First-principles data

Formula  Symmetry  System  Method  Remark  Result
CMo2  P-3m1  -  LDA  without LO-TO splitting  highest zone-center phonon frequency 637 cm⁻¹
calcium metavanadate (CaV2O6)  C2/m  -4.5% biaxial strain in the (001) plane  PET-MAD-S 1.6 (machine-learned potential)  -  energy relative to the unstrained cell 15.34 meV/atom; mean in-plane stress, positive in tension -3.599 GPa
Sc6Se3TeO2  C2/m  -  r²SCAN  -  volume 18.1 Å³ per atom
ruthenium manganese telluride (RuMnTe4)  P2/m  -  r2SCAN+rVV10  -  density 7.386 g/cm³; mean distance to the nearest neighbour 2.659 Å; lattice constant a 5.820 Å; lattice constant b 3.895 Å; lattice constant c 6.610 Å; β of the conventional cell 90.54 °